First-principles data

Calculations on aqueous [Y(NO3)(OH)(H2O)5]⁺ (dodecahedral, singlet, ligand bound by 2 O; ligand, in any protonation state: nitrate) with B3LYP-D4/C-PCM with 12 explicit outer waters yield a mean Y–O_ligand bond distance of 2.563 Å, an average Y–O(hydroxide) bond length of 2.235 Å, a ⟨r(Y–OH2)⟩ of 2.402 Å, a count of donated hydrogen bonds to outer-sphere water of 9 and a no. of H-bonds accepted from outer H₂O of 5.